PET-MAD-S 1.6 (machine-learned potential) gives Sr2Ag3In (Cm) (at 1 GPa) an average volume per atom of 26.0 Å³/atom.

SevenNet-0 (machine-learned potential) predicts that Hf3TaN3 (R3m) has an enthalpy of formation of -1.34 eV atom⁻¹.

HSE12 predicts that K3Ta2BiO9 (P-3m1, no. 164) has a calculated Eg^dir of 3.908 eV.

r²SCAN predicts that β-Co2As2O7 (pressure: 10 GPa) (remark: without LO-TO splitting) has a top zone-centre optical mode of 1055 cm⁻¹.

PET-OMat-S (machine-learned potential) gives PbSnTeSe (P2_1/m, no. 11) (sheared by +1.2% between the [100] and [010] axes) an energy relative to the unstrained structure of 0.351 meV per atom and a stress in shear of 0.284 GPa.

DFT-LDA gives BaScSe2F (P4/mmm, no. 123) (remark: doubtful: it includes the strain energy of another functional's geometry) an enthalpy of formation of -2.55 eV atom⁻¹.

HISS predicts that Pd3ZnO6 (Cmmm, no. 65) has a calculated Eg^dir of 1.642 eV.

PET-OMAD-S (machine-learned potential) predicts that CaIrSn (P4/nmm) has an average volume per atom of 22.4 Å³/atom.